First-principles data

[r²SCAN + Kubo-Greenwood on PBEsol geometries] NiAl (space group Pm-3m), randomly placed Al atoms on Ni sites, 6.1 per 100 lattice sites, or 12% of the Ni sites, atoms at rest, averaged over directions (remark: not checked against measurements): residual resistivity ρ0 = 15.0 μΩ-cm, specific residual resistivity of the defects ρ0/c = 2.4 μΩ cm per % of sites
[LDA + Kubo-Greenwood on PBEsol geometries] cubic RhAl (space group Pm3̄m, #221), randomly located aluminum vacancy defects (V_Al), c = 6.1/100 per lattice site, or 12% relative to Al sites only, static ions, directional average (remark: not checked against measurements; over 15% unsure, as the sampled cells differ; the extrapolation to zero broadening is over 20% unsure): residual resistivity ρ0 = 21.7 μΩ-cm, specific residual resistivity of the defects ρ0/c = 3.5 μΩ cm per % of sites
[LDA + Kubo-Greenwood on PBEsol geometries] cubic Mo₃Si (space group Pm3̄n, #223), randomly distributed substitutional Si on Mo sites, c = 12.0/100 per lattice site, or 16% relative to Mo sites only, static ions, directional average (remark: not checked against measurements): residual resistivity ρ0 = 117 μΩ-cm, specific residual resistivity of the defects ρ0/c = 9.8 μΩ cm per % of sites
[LDA + Kubo-Greenwood on PBEsol geometries] cubic TiN (space group Fm3̄m, #225), randomly distributed substitutional H on N sites, c = 12.0/100 per lattice site, or 24% relative to N sites only, static ions, directional average (remark: not checked against measurements): residual resistivity ρ0 = 142 μΩ-cm, specific residual resistivity of the defects ρ0/c = 12 μΩ cm per % of sites
[LDA + Kubo-Greenwood on PBEsol geometries] cubic AuAl₂ (space group Fm3̄m, #225), randomly distributed substitutional Al on Au sites, c = 5.8/100 per lattice site, or 17% relative to Au sites only, static ions, directional average (remark: not checked against measurements; spin-orbit coupling, which is left out, would probably raise it): residual resistivity ρ0 = 14.7 μΩ-cm, specific residual resistivity of the defects ρ0/c = 2.5 μΩ cm per % of sites
[r²SCAN + Kubo-Greenwood on PBEsol geometries] cubic IrAl (space group Pm3̄m, #221), H atoms randomly occupying interstitial sites, c = 6.1/100 per lattice site, no phonons, direction-averaged (remark: not checked against measurements; over 15% unsure, as the sampled cells differ; the extrapolation to zero broadening is over 20% unsure; spin-orbit coupling, which is left out, would probably raise it; a cell changed shape, which a film might not allow; not fully relaxed): residual resistivity ρ0 = 33.9 μΩ-cm, specific residual resistivity of the defects ρ0/c = 5.5 μΩ cm per % of sites
[r²SCAN + Kubo-Greenwood on PBEsol geometries] cubic TaC (space group Fm3̄m, #225), randomly distributed substitutional W on Ta sites, c = 2.9/100 per lattice site, or 6% relative to Ta sites only, static ions, directional average (remark: not checked against measurements): residual resistivity ρ0 = 6.9 μΩ-cm, specific residual resistivity of the defects ρ0/c = 2.4 μΩ cm per % of sites
[r²SCAN + Kubo-Greenwood on PBEsol geometries] cubic Cu (space group Fm3̄m, #225), randomly distributed substitutional Cl on Cu sites, c = 2.9/100 per lattice site, no phonons, direction-averaged (remark: not checked against measurements): residual resistivity ρ0 = 20.6 μΩ-cm, specific residual resistivity of the defects ρ0/c = 7.1 μΩ cm per % of sites
[PBEsol + Kubo-Greenwood] cubic W (space group Im3̄m, #229), randomly distributed substitutional Si on W sites, c = 12.0/100 per lattice site, no phonons, direction-averaged (remark: not checked against measurements; spin-orbit coupling, which is left out, would probably raise it): residual resistivity ρ0 = 117 μΩ-cm, specific residual resistivity of the defects ρ0/c = 9.8 μΩ cm per % of sites
[r²SCAN + Kubo-Greenwood on PBEsol geometries] cubic NiSi₂ (space group Fm3̄m, #225), antisite mixing between the sublattices, LRO parameter 0.89, ordered = 1, random = 0, no phonons, orientation-averaged (remark: not checked against measurements; over 15% unsure, as the sampled cells differ): residual resistivity ρ0 = 67.8 μΩ-cm
[r²SCAN + Kubo-Greenwood on PBEsol geometries] orthorhombic NiSi (space group Pnma, #62), randomly distributed substitutional B on Si sites, c = 12.0/100 per lattice site, or 24% relative to Si sites only, static ions, directional average (remark: not checked against measurements; a cell changed shape, which a film might not allow): residual resistivity ρ0 = 27.5 μΩ-cm, specific residual resistivity of the defects ρ0/c = 2.3 μΩ cm per % of sites
[LDA + Kubo-Greenwood on PBEsol geometries] Al3Li (space group Pm-3m), randomly placed Li atoms on Al sites, 5.8 per 100 lattice sites, or 8% of the Al sites, atoms at rest, averaged over directions (remark: not checked against measurements): residual resistivity ρ0 = 16.0 μΩ-cm, specific residual resistivity of the defects ρ0/c = 2.8 μΩ cm per % of sites